Calculated properties

Calculations on AgSO4 (C2/c) with HSE06 yield a computed minimum vertical gap between the valence and conduction bands of 2.24 eV and a crystal density of 3.77 g cm⁻³.
As measured, FeF3 (R-3c) has a saturation magnetisation of 0.004 T (300 K, weak ferromagnetic moment). As measured, FeF3 (pyrochlore, Fd-3m) has an ordered moment of 3.32 μB (for Fe, neutron diffraction). Calculations on FeF3 (Imma) with r2SCAN+U yield a largest atomic magnetic moment of 4.08 μB, a magnetisation μ0M of 0.00 T and a min(E_non-FM) − EFM of -150 meV per magnetic atom.
With PBE, we obtain for intermetallic ZrPt4 (I4/m) a V/N of 16.6 Å³ per atom.
With r2SCAN, we obtain for NaHTe (P21/m) a ΔHf of -0.49 eV/atom.